r2SCAN predicts that a (0 1 1)-oriented surface of GaMn22B6 (Imm2) has a surface energy of 1.82 J/m2.
PBEsol predicts that MnYC2 (Amm2) has a net magnetic moment of 0.00 μB/atom.